First-principles data

At the LAK on r2SCAN geometries level, an O atom (bonded to 3 Ga; 2.88 Å from the defect) (the higher in coupling of 2 such) at an O vacancy holding one H (charge -1; as H on metal; the missing O was bonded to 3 Ga; nearest metals Ga at 1.6 Å, Ga at 1.9 Å, Ga at 2.1 Å, Ga at 3.2 Å and Ga at 3.4 Å) in amorphous-phase Ga₂O₃ (remark: such values missed their lab check; a learned potential made the glass; metals trap two of the electrons) shows a C_Q(¹⁷O) of 5.45 MHz.

According to r2SCAN+rVV10, the reaction Ga-O + CH3OH → Ga-OCH3 + H-O of one molecule with one Ga-O bond in vitreous InGaZnO₄ (at one 1.85 Å bond picked as typical, with the attacked Ga bonded to 4 O, and the leaving O to 1 Ga, 1 Zn and 1 In at angles of 112° and 119° to the bond, before the molecule comes) (remark: a learned potential made the glass) has a QTAIM charge of the attacked Ga center of 1.86 e and a q_Bader(leaving O) of -1.30 e.

At the r2SCAN level, V_O defect in amorphous In-Ga-Zn oxide, In/Ga/Zn = 1/1/2 (sample of 32 electron-trapping sites, Fermi energy at the conduction band edge) (remark: a learned potential made the glass; not checked against measurements) shows a site fraction with stable q = 0 of 19 %.

According to HSE06, a substitutional mercury impurity in diamond-cubic Ge (at the measured lattice, charge 0, spin 1, about C3v symmetry, nucleus: Hg with 4 Ge at 2.50 to 2.57 Å, part of the defect and with the most spin) (remark: the ground state is unsure; probably depends on the cell's size; sensitive to the k-mesh) has a Voronoi atomic spin population ρ of 0.196 electrons, a local s-channel spin population (PAW-sphere projection) of -0.007 electrons, a p-orbital spin population in the atom's PAW sphere of 0.105 electrons and an integrated d spin density inside the atomic PAW sphere of 0.026 electrons.

According to r2SCAN+rVV10 with HSE06 band edges, Er on Pb's site in galena (PbS) (space group Fm-3m) (remark: a further charge may be stable; this method missed its lab check) has a highest stable charge state of 1 e and a lowest value of q among the stable charge states of 0.00 e.

At the r2SCAN level, polar orthorhombic (Pca21) HfO2 with Cr on 12.5% of the cation sites and compensating vacancies on 3.12% of the O sites (stress-free, one quasi-random Hf28Cr4O62 cell, uniform polarization reversal with the polar and spacer layers swapping roles) (remark: not checked against measurements; another path to the same state is lower) shows a ferroelectric switching barrier of 82.3 meV per formula unit.

At the LAK on r2SCAN geometries level, an In atom (bonded to 6 O; 3.52 Å from the defect) at an O vacancy with one H 3.2 Å away (charge -1; as H on metal; the missing O was bonded to 2 In, 1 Ga and 1 Zn; the metals nearest to the vacant site are Ga at 1.5 Å, In at 1.9 Å, In at 2.1 Å, Ga at 3.7 Å and In at 3.8 Å) in amorphous In-Ga-Zn oxide (In:Ga:Zn = 4:1:1) (remark: such values missed their lab check, which had only other elements; a learned potential made the glass; it may ionize in a larger cell; metals trap two of the electrons, and in HSE06 such forms are almost never as stable as charge +1; includes a lasting rearrangement of the glass) shows a QCC C_Q for In-115 of 94 MHz.

According to r2SCAN on PBEsol geometries, randomly placed Ta atoms on Hf sites in cubic HfN (space group Fm3̄m) (Hf-site fraction 24%, overall site fraction 12.0/100) has a g(EF), electronic density of states per atom at the Fermi level of 0.29 states/(eV atom).

According to r2SCAN, a Zn atom (bonded to 4 O; 3.26 Å from the defect) at an O vacancy holding one H (charge -1; as H on metal; the missing O was bonded to 2 In and 2 Zn; nearest metals In at 1.4 Å, In at 2.3 Å, Zn at 2.4 Å, Zn at 3.1 Å and Zn at 3.1 Å) in amorphous multicomponent oxide with In, Ga and Zn cations in a mole ratio of 2:1:3 (remark: not checked against measurements; a learned potential made the glass; it may ionize in a larger cell; metals trap two of the electrons, and in HSE06 such forms are almost never as stable as charge +1; without the cell's charged background, about 0.2 eV higher per unit of positive charge; with the core hole its sign may differ) has a Zn 1s binding energy shift in the initial-state approximation, relative to the Zn mean in the pristine film of 0.17 eV and an initial-state ΔBE(Zn 1s) vs. the same atom without the defect of -0.06 eV.

At the r2SCAN with a full core hole level, an O atom (neighbours In at 2.01 Å (which has 4 O), In at 2.11 Å (6 O), In at 2.13 Å (6 O)) in amorphous multicomponent oxide with In, Ga and Zn cations in a mole ratio of 2:1:1 (pristine structure from quench run 7, 1 eV line broadening, absolute energy scale set by the measured peak of ZnO) (remark: not checked against measurements; a learned potential made the glass) shows a peak absorption cross section at the oxygen K edge (1st peak out of 3) of 1.00 Mb, an O K-edge XAS peak cross-section (peak 2 of 3) of 0.60 Mb and an oxygen K-edge X-ray absorption cross section at peak 3 of 3 of 0.80 Mb.

At the r2SCAN+rVV10 level, the reaction Se-Se + H2O → Se-OH + H-Se of one molecule with one Se-Se bond in vitreous As₂Se₃ (at one 2.36 Å bond picked for a low transition state, with the attacked Se bonded to 1 Se and 1 As, and the leaving Se to 1 Se and 1 As at an angle of 99° to the bond, at the transition state) (remark: a learned potential made the glass; a higher saddle may lie on the way) shows a QTAIM charge of the attacked Se center of 0.20 e, a q_Bader(leaving Se) of -0.35 e, a net Bader charge on the reacting molecule's O of -1.08 e and a q_Bader(transferred H) of 0.30 e.

At the LAK ΔSCF on r2SCAN geometries level, an O atom (neighbours Ga at 1.87 Å (which has 4 O), Zn at 1.90 Å (4 O), Zn at 2.03 Å (4 O); 3.64 Å from the defect) at an O vacancy (charge 0; the missing O was bonded to 1 Ga and 2 Zn; nearest metals Zn at 1.3 Å, Ga at 1.6 Å, Zn at 2.2 Å, Zn at 3.4 Å and Ga at 3.4 Å) in amorphous Ga-Zn oxide (Ga:Zn = 1:2) (remark: not checked against measurements; a learned potential made the glass) shows an O 1s XPS binding energy shift vs. the mean over O atoms in the defect-free film of -0.70 eV.

At the CCSD(T)//ωB97X-D3(BJ) level, the SnCl + CH₃Cl abstraction channel of the gas-phase SnCl₂ + CH₃ reaction (remark: the same calculation in ωB97M-V missed its lab check on activation energies; a large T1 diagnostic; its basis overbinds saddles with such heavy atoms, so the barrier is probably too low) shows a ΔH‡ (298 K, doublet path, vs. separated reactants) of 78.3 kJ/mol.

According to ωB97X-D3(BJ), the gas-phase protolysis ZrCl4 + (CH3)3CNH2 → Zr((CH3)3CNH)Cl3 + HCl has a first reactant's reacting Zr–Cl bond length of 2.31 Å, a Mayer bond order in reactant 1 of the Zr–Cl bond involved in the reaction of 1.12, a Hirshfeld charge of Zr in the first reactant of 0.63 e, a d(H–N) of the reacting bond in the second reactant of 1.02 Å and a Mayer bond order in reactant 2 of the H–N bond involved in the reaction of 0.99.

At the DD-r2SCAN level, the palladium interstitial in sinoite (Si₂N₂O) (at the global minimum of its migration energy profile) (remark: not checked against measurements) shows a V_rel (q = 0) of 4.0 Å³.

At the harmonic transition-state theory on r2SCAN+rVV10//rev-vdW-DF2 level, the reaction SiH2Cl2* → SiH2Cl* + Cl* on Si-terminated NiSi2(111) precovered with 7.8 CO per nm² (1.15 nm² cell) (remark: the same calculation in rev-vdW-DF2 missed its lab check on clean surfaces' barriers; the surface itself rearranges; the layer rearranges into a lower form than its reference; an adsorbed state may be short-lived; the layer has a lower arrangement that the search missed; counts from the reactant's rearranged layer; the top may be too high, as its layer is in a higher form than the reactant's; the layer is metastable) shows a log10 kf(200 °C) in s⁻¹ of 6.0, a log10 kf(300 °C) in s⁻¹ of 7.0 and a log10 kf(400 °C) in s⁻¹ of 7.8.